ZrFe4Au (F-43m, no. 216) by DFT-r2SCAN => interband ε2 at 0.5 eV 57, interband ε2 at 0.75 eV 75, interband ε2 at 1 eV 50, interband ε2 at 1.25 eV 39, interband ε2 at 1.5 eV 35, interband ε2 at 2 eV 24
SrHf4S8 (R-3m, no. 166) by DFT-r2SCAN => interband ε2 at 0.5 eV 5.8, interband ε2 at 0.75 eV 1.0, interband ε2 at 1 eV 0.29, interband ε2 at 1.25 eV 0.08, interband ε2 at 1.5 eV 0.03, interband ε2 at 2 eV 0.05